Ge dangling bond backed by Ge_2O, with added SH, in the interface region of Al₂O₃ on a Ge(001) substrate, 0.8 Å into the Ge from interface 1, the upper (001) face of Ge against Al2O3
functional: HSE06
remark: one site in one model; shallow levels aren't counted; a lower structure may be missing
Fermi-level-independent charge state within the band gap of Ge: 0.00 e

H_i close to the Ge(110)–GeO₂ boundary, 1.3 Å into the amorphous GeO2 from interface 2, bonded to 1 O at charge +1, bonded to 1 O at charge -1
functional: r2SCAN
remark: one site in one model; shallow levels aren't counted
Fermi-level-independent charge state within the band gap of Ge: 1 e